Formula & Case & Theory & Remark & Result \\
\hline
ALD surface step Si$_2$H$_6$* + F* → SiH$_3$SiH$_2$* + HF* on Ru(0001) with 11.8 nm⁻² of preadsorbed F & surface cell area 1.02 nm² & harmonic transition-state theory on r2SCAN+rVV10//rev-vdW-DF2 & the same calculation in rev-vdW-DF2 missed its lab check on clean surfaces' barriers; it may split as it lands; only an estimate, as no saddle converged & lg(k$_f$/s⁻¹) at 200 °C, site-normalised, unit coverages 11.8; lg(k$_f$/s⁻¹) at 300 °C, site-normalised, unit coverages 12.1; lg(k$_f$/s⁻¹) at 400 °C, site-normalised, unit coverages 12.2 \\
bond cleavage in adsorbed CH$_3$CH$_2$CH$_2$ yielding CH$_3$CH$_2$CH* + H* on the Mo/Si termination of tetragonal MoSi$_2$(110) & - & harmonic transition-state theory on rev-vdW-DF2 & this method missed its lab check on barriers & base-10 logarithm of the forward reaction rate constant in s⁻¹ at 200 °C 8.4; base-10 logarithm of the forward reaction rate constant in s⁻¹ at 300 °C 9.2; base-10 logarithm of the forward reaction rate constant in s⁻¹ at 400 °C 9.9; base-10 logarithm of the per-site reverse rate constant in s⁻¹ at 300 °C and unit coverages 6.8 \\
reaction Ti(CH3)2Cp2* → Ti(CH2)(CH3)Cp2* + H* on Si-terminated C54-TiSi2(111) precovered with 17.6 Ti per nm² & surface cell area 1.82 nm² & harmonic transition-state theory on optB88-vdW//rev-vdW-DF2 & the same calculation in rev-vdW-DF2 missed its lab check on clean surfaces' barriers; the program warned about an electronic state; it may split as it lands; may be too fast, as any rise to the separated fragments isn't counted & base-10 logarithm of the forward reaction rate constant in s⁻¹ at 200 °C 10.7; base-10 logarithm of the forward reaction rate constant in s⁻¹ at 300 °C 11.0; base-10 logarithm of the forward reaction rate constant in s⁻¹ at 400 °C 11.3 \\
the reaction N2O* → N2* + O* on Rh(111) precovered with 9.9 O per nm² & 1.01 nm² cell & harmonic transition-state theory on RPBE//rev-vdW-DF2 & the barrier may be far too high, as the path may not begin at the reactant's lowest pose; the layer rearranges into a higher form than its reference, and a lower one may exist; the search may have missed a lower arrangement of the layer; the reactant is unbound in this method, so this means little & base-10 logarithm of the forward reaction rate constant in s⁻¹ at 200 °C -6.2; base-10 logarithm of the forward reaction rate constant in s⁻¹ at 300 °C -3.3; base-10 logarithm of the forward reaction rate constant in s⁻¹ at 400 °C -1.2 \\
cyclo[C(O)CH$_2$CH$_2$CHCHCH$_2$CH$_2$CH]* + O* → cyclo[C(O)CH$_2$CH$_2$CCHCH$_2$CH$_2$CH]* + OH* on Pt(111) & - & harmonic transition-state theory on optB88-vdW//rev-vdW-DF2 & the same calculation in rev-vdW-DF2 missed its lab check on barriers & lg(k$_f$/s⁻¹) at 200 °C, site-normalised, unit coverages 2.6; lg(k$_f$/s⁻¹) at 300 °C, site-normalised, unit coverages 4.5; lg(k$_f$/s⁻¹) at 400 °C, site-normalised, unit coverages 5.8; base-10 logarithm of the per-site reverse rate constant in s⁻¹ at 300 °C and unit coverages 4.4 \\
AlH(CH$_3$)Cl* dissociating to Al(CH$_3$)Cl* + H* on Al/Cu-terminated θ-CuAl$_2$(101) & - & harmonic transition-state theory on optB88-vdW//rev-vdW-DF2 & the same calculation in rev-vdW-DF2 missed its lab check on barriers & base-10 logarithm of the forward reaction rate constant in s⁻¹ at 200 °C 12.1; base-10 logarithm of the forward reaction rate constant in s⁻¹ at 300 °C 12.4; base-10 logarithm of the forward reaction rate constant in s⁻¹ at 400 °C 12.6; base-10 logarithm of the per-site reverse rate constant in s⁻¹ at 300 °C and unit coverages 11.1; log10 of the probability of reaction per surface impingement from the gas at 300 °C 0.0 \\
reaction Hf(CH3O)(MeCp)2(CH3)(NH)* + H* → Hf(CH3O)(MeCp)2(NH)* + CH4* on Hf/N-terminated HfN(100) & - & harmonic transition-state theory on optB88-vdW//rev-vdW-DF2 & the same calculation in rev-vdW-DF2 missed its lab check on barriers; a much lower path may exist & lg(k$_f$/s⁻¹) at 200 °C, site-normalised, unit coverages -12.0; lg(k$_f$/s⁻¹) at 300 °C, site-normalised, unit coverages -7.5; lg(k$_f$/s⁻¹) at 400 °C, site-normalised, unit coverages -4.4; base-10 logarithm of the per-site reverse rate constant in s⁻¹ at 300 °C and unit coverages -13.8 \\
reaction Ir(acac)(CO)2* + O* → Ir(CH3C(O)CHC(CH2)O)(CO)2* + OH* on Ir(100) & acac: acetylacetonate & harmonic transition-state theory on rev-vdW-DF2 & this method missed its lab check on barriers; no saddle was found on the path & lg(k$_f$/s⁻¹) at 200 °C, site-normalised, unit coverages 5.2; lg(k$_f$/s⁻¹) at 300 °C, site-normalised, unit coverages 6.4; lg(k$_f$/s⁻¹) at 400 °C, site-normalised, unit coverages 7.4; base-10 logarithm of the per-site reverse rate constant in s⁻¹ at 300 °C and unit coverages -0.8 \\
the reaction SiH3CH3* → SiH2CH3* + H* on Ni/Si-terminated NiSi(111) precovered with 0.6 iPr-dad per nm² & 1.54 nm² cell, iPr-dad: 1,4-diisopropyl-1,4-diazabutadiene & harmonic transition-state theory on optB88-vdW//rev-vdW-DF2 & the same calculation in rev-vdW-DF2 missed its lab check on clean surfaces' barriers; an adsorbed state may be short-lived; the saddle is mainly another motion than the bond's breaking & base-10 logarithm of the forward reaction rate constant in s⁻¹ at 200 °C 8.5; base-10 logarithm of the forward reaction rate constant in s⁻¹ at 300 °C 9.0; base-10 logarithm of the forward reaction rate constant in s⁻¹ at 400 °C 9.3 \\
surface step CH$_3$OH* → CH$_3$* + OH* on Al-terminated ZrAl$_3$(110) with the D0₂₃ structure & - & harmonic transition-state theory on RPBE//rev-vdW-DF2 & a lower path, on which other bonds change too, may exist & base-10 logarithm of the forward reaction rate constant in s⁻¹ at 200 °C 0.1; base-10 logarithm of the forward reaction rate constant in s⁻¹ at 300 °C 2.4; base-10 logarithm of the forward reaction rate constant in s⁻¹ at 400 °C 4.0; base-10 logarithm of the per-site reverse rate constant in s⁻¹ at 300 °C and unit coverages -13.8; log10 of the probability of reaction per surface impingement from the gas at 300 °C -11.2 \\
reaction Al(CH$_3$)$_2$I* → Al(CH$_3$)I* + CH$_3$* on Al/Cu-terminated η2-CuAl(001) (axes b < c < a) & - & harmonic transition-state theory on rev-vdW-DF2 & this method missed its lab check on barriers & base-10 logarithm of the forward reaction rate constant in s⁻¹ at 200 °C 10.9; base-10 logarithm of the forward reaction rate constant in s⁻¹ at 300 °C 11.3; base-10 logarithm of the forward reaction rate constant in s⁻¹ at 400 °C 11.5; base-10 logarithm of the per-site reverse rate constant in s⁻¹ at 300 °C and unit coverages 9.4; log10 of the probability of reaction per surface impingement from the gas at 300 °C 0.0 \\
reaction Ni(CO)4* → Ni(CO)3* + CO* on Ni-terminated δ-Ni2Si(100) (axes b < a < c) precovered with 7.6 H per nm² & surface cell area 1.05 nm² & harmonic transition-state theory on optB88-vdW//rev-vdW-DF2 & the same calculation in rev-vdW-DF2 missed its lab check on clean surfaces' barriers; the layer rearranges into a higher form than its reference, and a lower one may exist; an adsorbed state may be short-lived; it may split as it lands; the barrier may be too high, as the path starts above the reactants' lowest state; may be too fast, as any rise to the separated fragments isn't counted & base-10 logarithm of the forward reaction rate constant in s⁻¹ at 200 °C 6.5; base-10 logarithm of the forward reaction rate constant in s⁻¹ at 300 °C 7.5; base-10 logarithm of the forward reaction rate constant in s⁻¹ at 400 °C 8.2 \\
surface reaction Mo(N(CH$_3$)$_2$)4(NH$_2$)* → Mo(N(CH$_3$)$_2$)4* + NH$_2$* on β-Mo$_2$N(001) with mixed Mo/N termination & - & harmonic transition-state theory on optB88-vdW//rev-vdW-DF2 & the same calculation in rev-vdW-DF2 missed its lab check on barriers & base-10 logarithm of the forward reaction rate constant in s⁻¹ at 200 °C 4.1; base-10 logarithm of the forward reaction rate constant in s⁻¹ at 300 °C 5.7; base-10 logarithm of the forward reaction rate constant in s⁻¹ at 400 °C 6.9; base-10 logarithm of the per-site reverse rate constant in s⁻¹ at 300 °C and unit coverages 5.8 \\
reaction Mo(N(CH3)2)4* → Mo(N(CH3)2)3* + N(CH3)2* on Mo(321) precovered with 3.0 N(CH3)2 per nm² & surface cell area 1.67 nm² & harmonic transition-state theory on optB88-vdW//rev-vdW-DF2 & the same calculation in rev-vdW-DF2 missed its lab check on clean surfaces' barriers; may be too fast, as any rise to the separated fragments isn't counted & base-10 logarithm of the forward reaction rate constant in s⁻¹ at 200 °C 9.9; base-10 logarithm of the forward reaction rate constant in s⁻¹ at 300 °C 10.5; base-10 logarithm of the forward reaction rate constant in s⁻¹ at 400 °C 10.9; log10 of the reactive sticking coefficient at 300 °C, neglecting site blocking by the layer 0.0 \\
reaction AlI3* → AlI2* + I* on Al/Sc-terminated Al3Sc(111) precovered with 2.5 (MeCp) per nm² & surface cell area 2.03 nm² & harmonic transition-state theory on rev-vdW-DF2 & this method missed its lab check on clean surfaces' barriers; the surface itself rearranges; it may split as it lands; may include a further rebuilding of the surface; may be too fast, as any rise to the separated fragments isn't counted & base-10 logarithm of the forward reaction rate constant in s⁻¹ at 200 °C 11.4; base-10 logarithm of the forward reaction rate constant in s⁻¹ at 300 °C 11.5; base-10 logarithm of the forward reaction rate constant in s⁻¹ at 400 °C 11.6 \\
CH$_3$CH$_2$NH$_2$(ads) → CH$_2$CH$_2$NH$_2$(ads) + H(ads) on CoSi$_2$(110) with mixed Co/Si termination & - & harmonic transition-state theory on rev-vdW-DF2 & this method missed its lab check on barriers & base-10 logarithm of the forward reaction rate constant in s⁻¹ at 200 °C 3.1; base-10 logarithm of the forward reaction rate constant in s⁻¹ at 300 °C 4.6; base-10 logarithm of the forward reaction rate constant in s⁻¹ at 400 °C 5.7; base-10 logarithm of the per-site reverse rate constant in s⁻¹ at 300 °C and unit coverages 4.8; log10 of the probability of reaction per surface impingement from the gas at 300 °C -2.2 \\
reaction Ru(acac)2(CO)2* → Ru(acac)(CO)2* + acac* on Al-terminated RuAl(100) precovered with 22.3 Ru per nm² & 1.61 nm² cell, acac: acetylacetonate & harmonic transition-state theory on rev-vdW-DF2 & this method missed its lab check on clean surfaces' barriers; the program warned about an electronic state; the search may have missed a lower arrangement of the layer; DFT didn't follow the whole path; may be too fast, as any rise to the separated fragments isn't counted & base-10 logarithm of the forward reaction rate constant in s⁻¹ at 200 °C 7.9; base-10 logarithm of the forward reaction rate constant in s⁻¹ at 300 °C 8.8; base-10 logarithm of the forward reaction rate constant in s⁻¹ at 400 °C 9.4; log10 of the probability of reaction per surface impingement from the gas at 300 °C 0.0 \\
the reaction SiH2I2* → SiHI2* + H* on Si-terminated tetragonal WSi2(112) precovered with 14.5 Si per nm² & 1.24 nm² cell & harmonic transition-state theory on RPBE//rev-vdW-DF2 & the surface itself rearranges; the layer rearranges into a lower form than its reference; an adsorbed state may be short-lived; the search may have missed a lower arrangement of the layer; the reactant is unbound in this method, so this means little & base-10 logarithm of the forward reaction rate constant in s⁻¹ at 200 °C 7.7; base-10 logarithm of the forward reaction rate constant in s⁻¹ at 300 °C 8.5; base-10 logarithm of the forward reaction rate constant in s⁻¹ at 400 °C 9.1 \\
reaction SiHCl$_3$* → SiHCl$_2$* + Cl* on Si-terminated NbSi$_2$(10$\bar{1}$2) precovered with 3.9 N(CH$_3$)$_2$ per nm² & surface cell area 1.53 nm² & harmonic transition-state theory on optB88-vdW//rev-vdW-DF2 & the same calculation in rev-vdW-DF2 missed its lab check on clean surfaces' barriers; the barrier may be too low, as DFT didn't follow the whole path & base-10 logarithm of the forward reaction rate constant in s⁻¹ at 200 °C -1.0; base-10 logarithm of the forward reaction rate constant in s⁻¹ at 300 °C 1.4; base-10 logarithm of the forward reaction rate constant in s⁻¹ at 400 °C 3.1; log10 of the reactive sticking coefficient at 300 °C, neglecting site blocking by the layer -10.1 \\
reaction Ru(CO)4* → Ru(CO)3* + CO* on Ru/Si-terminated CsCl-type RuSi(110) precovered with 10.3 H per nm² & surface cell area 0.97 nm² & harmonic transition-state theory on r2SCAN+rVV10//rev-vdW-DF2 & the same calculation in rev-vdW-DF2 missed its lab check on clean surfaces' barriers; the layer rearranges into a higher form than its reference, and a lower one may exist; it may split as it lands; only an estimate, as no saddle converged; may be too fast, as any rise to the separated fragments isn't counted & base-10 logarithm of the forward reaction rate constant in s⁻¹ at 200 °C 10.4; base-10 logarithm of the forward reaction rate constant in s⁻¹ at 300 °C 10.7; base-10 logarithm of the forward reaction rate constant in s⁻¹ at 400 °C 11.0 \\
reaction Hf(CH3NCH2)(N(CH3)2)3* → Hf(N(CH3)2)3* + CH3NCH2* on Si-terminated HfSi(210) (axes b < c < a) & - & harmonic transition-state theory on rev-vdW-DF2 & this method missed its lab check on barriers & base-10 logarithm of the forward reaction rate constant in s⁻¹ at 200 °C 5.5; base-10 logarithm of the forward reaction rate constant in s⁻¹ at 300 °C 6.9; base-10 logarithm of the forward reaction rate constant in s⁻¹ at 400 °C 7.9; base-10 logarithm of the per-site reverse rate constant in s⁻¹ at 300 °C and unit coverages 4.8 \\
reaction Ni(iPr-amd)2* → Ni(iPr-amd)* + iPr-amd* on Al/Ni-terminated NiAl(110) & iPr-amd: N,N'-diisopropylacetamidinate & harmonic transition-state theory on rev-vdW-DF2 & this method missed its lab check on barriers & base-10 logarithm of the forward reaction rate constant in s⁻¹ at 200 °C 10.8; base-10 logarithm of the forward reaction rate constant in s⁻¹ at 300 °C 11.2; base-10 logarithm of the forward reaction rate constant in s⁻¹ at 400 °C 11.4; base-10 logarithm of the per-site reverse rate constant in s⁻¹ at 300 °C and unit coverages -2.5 \\
*BH$_2$N(C(CH$_3$)(NCH$_3$))(CH$_3$) → *BHN(C(CH$_3$)(NCH$_3$))(CH$_3$) + *H over Cu(111) & - & harmonic transition-state theory on optB88-vdW//rev-vdW-DF2 & the same calculation in rev-vdW-DF2 missed its lab check on barriers; a lower, chelated state may have been missed & base-10 logarithm of the forward reaction rate constant in s⁻¹ at 200 °C 5.9; base-10 logarithm of the forward reaction rate constant in s⁻¹ at 300 °C 7.3; base-10 logarithm of the forward reaction rate constant in s⁻¹ at 400 °C 8.2 \\
reaction SiHCl$_3$* → SiHCl$_2$* + Cl* on Si-terminated Mo$_3$Si(110) precovered with 3.7 PF$_3$ per nm² & surface cell area 1.35 nm² & harmonic transition-state theory on optB88-vdW//rev-vdW-DF2 & the same calculation in rev-vdW-DF2 missed its lab check on clean surfaces' barriers; a lower path, on which other bonds change too, may exist & base-10 logarithm of the forward reaction rate constant in s⁻¹ at 200 °C 4.3; base-10 logarithm of the forward reaction rate constant in s⁻¹ at 300 °C 5.6; base-10 logarithm of the forward reaction rate constant in s⁻¹ at 400 °C 6.6; base-10 logarithm of the per-site reverse rate constant in s⁻¹ at 300 °C and unit coverages 4.3 \\
decomposition of SiCl2CH3* to SiClCH3* and Cl* on the Sc/Si-terminated (010) surface of ScSi indexed with c < a < b & - & harmonic transition-state theory on r2SCAN+rVV10//rev-vdW-DF2 & the same calculation in rev-vdW-DF2 missed its lab check on barriers; no saddle was found on the path; a reactant or product has no intact minimum; further bonds break past the saddle & base-10 logarithm of the forward reaction rate constant in s⁻¹ at 200 °C 12.9; base-10 logarithm of the forward reaction rate constant in s⁻¹ at 300 °C 13.0; base-10 logarithm of the forward reaction rate constant in s⁻¹ at 400 °C 13.1 \\
the reaction Al(CH3CH(CH2)CH3)F* → AlF* + CH3CH(CH2)CH3* on Al-terminated Ni2Al3(10-11) & - & harmonic transition-state theory on r2SCAN+rVV10//rev-vdW-DF2 & the same calculation in rev-vdW-DF2 missed its lab check on barriers & base-10 logarithm of the forward reaction rate constant in s⁻¹ at 200 °C 3.8; base-10 logarithm of the forward reaction rate constant in s⁻¹ at 300 °C 5.3; base-10 logarithm of the forward reaction rate constant in s⁻¹ at 400 °C 6.4; base-10 logarithm of the per-site reverse rate constant in s⁻¹ at 300 °C and unit coverages 2.8 \\
the reaction TiF2* → TiF* + F* on Al-terminated Al3Ti(110) precovered with 10.7 C per nm² & 1.4 nm² cell & harmonic transition-state theory on optB88-vdW//rev-vdW-DF2 & the same calculation in rev-vdW-DF2 missed its lab check on clean surfaces' barriers; the surface itself rearranges; the layer rearranges into a lower form than its reference; an adsorbed state may be short-lived; the layer has a lower arrangement that the search missed; the saddle has no imaginary mode on a rigid slab; counts from the reactant's rearranged layer; the top may be too high, as its layer is in a higher form than the reactant's; may include a further rebuilding of the surface; the saddle is mainly another motion than the bond's breaking & base-10 logarithm of the forward reaction rate constant in s⁻¹ at 200 °C 5.7; base-10 logarithm of the forward reaction rate constant in s⁻¹ at 300 °C 7.0; base-10 logarithm of the forward reaction rate constant in s⁻¹ at 400 °C 7.9 \\
SiCl$_4$* → SiCl$_3$* + Cl* step on a CoSi(100) slab with Co/Si termination and 2.6 acac per nm² already adsorbed & 1.56 nm² cell, acac: acetylacetonate & harmonic transition-state theory on r2SCAN+rVV10//rev-vdW-DF2 & the same calculation in rev-vdW-DF2 missed its lab check on clean surfaces' barriers; the slab's lower magnetic state isn't used; may be too fast, as any rise to the separated fragments isn't counted & base-10 logarithm of the forward reaction rate constant in s⁻¹ at 200 °C -5.2; base-10 logarithm of the forward reaction rate constant in s⁻¹ at 300 °C -2.0; base-10 logarithm of the forward reaction rate constant in s⁻¹ at 400 °C 0.2; log10 of the reactive sticking coefficient at 300 °C, neglecting site blocking by the layer -14.2 \\
dissociation of adsorbed Al(CH$_3$)$_2$Cl into adsorbed Al(CH$_3$)$_2$ and Cl on the Br-covered, Al-terminated Al$_3$Ta(110) surface (7.2 Br nm⁻²) & surface cell area 1.4 nm² & harmonic transition-state theory on rev-vdW-DF2 & this method missed its lab check on clean surfaces' barriers; the surface itself rearranges; the layer rearranges into a lower form than its reference; the layer has a lower arrangement that the search missed; counts from the reactant's rearranged layer; may include a further rebuilding of the surface; may be too fast, as any rise to the separated fragments isn't counted & base-10 logarithm of the forward reaction rate constant in s⁻¹ at 200 °C 6.4; base-10 logarithm of the forward reaction rate constant in s⁻¹ at 300 °C 7.5; base-10 logarithm of the forward reaction rate constant in s⁻¹ at 400 °C 8.3 \\